At the PBEsol level, a (11-20)-oriented surface of Mg2Zn2S3Se (P3m1) (d_slab = 3.9 Å) shows a surface energy of 0.44 J/m².
According to PBE, a neutral N vacancy (next to 6 Ti) in Ti2SnCN2 (P3m1) (24-atom cell) has a density of states within about 0.4 eV of the Fermi level of 0.352 states/eV per atom.
At the MACE-MPA-0 (machine-learned potential) level, In5GaSbPAs4 (Pm) shows an energy of formation of -0.21 eV per atom.
At the PBE level, Al at the Ni position (AlNi) in HfNiSi2 (Pmn2_1) (25% Al-doped) shows a density of states within about 0.4 eV of the Fermi level of 0.429 states/eV per atom.
According to PBEsol, Cl at the Se position (ClSe) in Sn3SeTe2 (P-3m1) (substitution level 1/4) has a lattice constant a of 4.392 Å, a lattice constant c of 10.61 Å, a mean distance from the doped site to its 6 nearest neighbours of 3.054 Å and a change in volume per atom of 1.097 %.
According to HSE06, Cr5Te3S5 (Cm) has a net moment of 1.10 μB per atom.
At the PET-OMAD-S (machine-learned potential) level, Bi at the Te position (BiTe) (next to 3 W) in WHfS2Te2 (P3m1) (substitution level 1/8) (remark: doubtful: it includes the strain energy of another functional's geometry) shows a substitution energy of 0.98 eV.
According to LAK, TaPO5 (P4/nmm) (remark: doubtful) has a hole mass (harmonic mean over directions) of 1.870 m_e.
According to PBEsol, the (100) surface of TaNbCN (Imm2) (7.5 Å film) (remark: doubtful: it includes the strain energy of another functional's geometry) has a surface energy of 3.12 J/m².
At the PBEsol level, ordered Ba0.25Sr0.75F2 (Pm-3m) shows a longitudinal speed of sound in a polycrystal of 4.979 km/s, a transverse speed of sound in a polycrystal of 2.643 km/s and an elastic Debye temperature of 343.5 K.
At the HSEsol level, a film with its surfaces parallel to the (10-10) planes of TaNb2N3 (thickness ≈ 7 Å, indexed as {11-20} in the underlying hexagonal cell, P substituted for the outermost N) shows a computed band gap of 0.00 eV.
At the revPBE+D3(BJ) level, SbAsI6 (R3) shows a computed smallest direct gap of 2.006 eV.
Measurements on bulk NbReSi (phase not stated) find a band gap of 0 eV (a metal, no gap). At the PBE level, a (10-10)-oriented surface of NbReSi (P-62m) (d_slab = 17.8 Å) shows a computed band gap of 0.00 eV.
Experiment gives bulk GeO2 (hexagonal, quartz type, P3121) a band gap of 6.6 eV. According to AM05, a (0001)-oriented surface of α-quartz GeO2 (d_slab = 7.6 Å) has a computed smallest direct gap of 2.582 eV.
At the PBEsol level, Ba2Sr2Hf3ZrO12 (P4mm) (remark: doubtful: the cell and its end members may not have kept one structure) shows an energy of mixing from BaSrHf2O6 and BaSrZr2O6 in the P4/mmm structure of 0.188 meV/atom.
According to PBE+D3, a neutral H interstitial (H_i) in 2H-CuInO2 (32-atom cell, chemical potentials of the pure elements) (remark: doubtful: it includes the strain energy of another functional's geometry) has a defect formation energy of 0.60 eV.
According to r2SCAN, a neutral H interstitial (H_i) in B2 LiHg (32-atom supercell) has a density of states within about 0.4 eV of the Fermi level of 0.289 states/eV per atom.
According to r2SCAN+D3(BJ), the (0001) surface of β-Si3N4 (P63/m) (5.9 Å film) has an ionization potential of 6.40 eV.
In experiments on AlAs (F-43m), the ionisation energy is 6 eV. At the PBE+D3(BJ)-ATM level, the (11-20) surface of wurtzite AlAs (P63mc) (10.0 Å film) shows an ionization potential of 5.44 eV.
According to PET-MAD-S 1.6 (machine-learned potential), a neutral Sr vacancy in SrAu5 (P6/mmm) (54-atom cell, Au-rich) has a defect formation energy of 0.57 eV.
According to PW91, Cd2HgZn2S5 (Cm) has a computed band gap of 0.86 eV.
According to r2SCAN, the (11-20) surface of InAl3N4 (P3m1) (4.8 Å film) has an ionization potential of 5.33 eV.
Experimentally, AgCl (Fm-3m) has a band gap of 3.2 eV (rock-salt, 300 K, indirect). At the mBJ level, NaCl-type AgCl shows a computed widest gap near the Fermi level of 2.640 eV and a computed gap between filled and empty levels of 2.640 eV.
According to r2SCAN+D3(BJ), Sb substituting for Te (site 1 of 2) in Al2TeSe (P3m1) (1 in 8) has a lattice constant a of 3.916 Å, a lattice constant c of 16.61 Å, a mean distance from the doped site to its 3 nearest neighbours of 2.629 Å and a change in volume per atom of -1.307 %.
At the PBEsol level, In at the Ge position (InGe) (site 1 of 2) in YGe2NbO8 (I-4) (substitution level 1/4) shows a computed widest gap near the Fermi level of 2.927 eV and a computed gap between filled and empty levels of 0.000 eV.
At the r2SCAN level, a neutral Ti vacancy in Ti2CS (P63/mmc) (32-atom cell, from the pure elements) shows a defect formation energy of 4.58 eV.
At the PBE level, a (11-20)-oriented surface of InScZnO4 (R3m) (d_slab = 5.1 Å) shows an electron affinity of 3.29 eV.
At the LDA level, the neutral In vacancy (VIn) in ordered In0.5Al1.5O3 (R3) (40-atom cell, chemical potentials of the pure elements) (remark: doubtful: it includes the strain energy of another functional's geometry) shows a defect formation energy of 8.23 eV.
At the PBE level, the neutral Mg vacancy (VMg) in Mg4SnSiO8 (F-43m) (28-atom cell, chemical potentials of the pure elements) shows a defect formation energy of 8.34 eV.
At the PBE+D3(BJ) level, ordered ZnSe0.5S0.5 (P2) (remark: doubtful: it includes the strain energy of another functional's geometry) shows an energy of formation of -0.61 eV per atom.
At the vdW-DF-cx level, an ultrathin sheet of PtSSe (P2_1/m) (3 layers thick) shows an electron affinity of 4.91 eV.
At the r2SCAN level, GeSi2C2Sn (P3m1) shows a lattice constant a of 3.512 Å and a lattice constant c of 8.724 Å.